DFT results

Formula & Case & Method & Remark & Result \\
\hline
unsupported (110) nanosheet comprising 8 cationic layers of orthorhombic Pca21-ZrO$_{2}$ & polar axis [001], H$_{2}$O-covered surfaces (5 H$_{2}$O/37 Å² each) & r²SCAN+rVV10 & not checked against measurements & relative energy ΔE taking the bulk m-phase (P21/c) and isolated H$_{2}$O at 0 K as zero -239.2 meV per cation; relative energy of the parent bulk polymorph, referenced to bulk monoclinic P21/c 34.8 meV per cation \\
M-phase (P21/c) HfO$_{2}$ (100) film with 6 layers of metal ions and vacuum on both sides & H$_{2}$O coverage of 2 per 27 Å² on each side & r²SCAN+rVV10 & not checked against measurements & relative energy ΔE taking the bulk m-phase (P21/c) and isolated H$_{2}$O at 0 K as zero -23.7 meV per cation \\
a free-standing (101) film of 8 cation layers cut from tetragonal (P42/nmc) Hf0.5Zr0.5O2 & indexed on a 3.6 × 3.6 × 5.2 Å cell, Hf and Zr in alternate planes, with 4 H2O taken up on each face per 45 Å² cell & LDA on r²SCAN+rVV10 geometries & not checked against measurements & relative energy ΔE taking the bulk m-phase (P21/c) and isolated H$_{2}$O at 0 K as zero -31.9 meV per cation; relative energy of the parent bulk polymorph, referenced to bulk monoclinic P21/c 84.7 meV per cation \\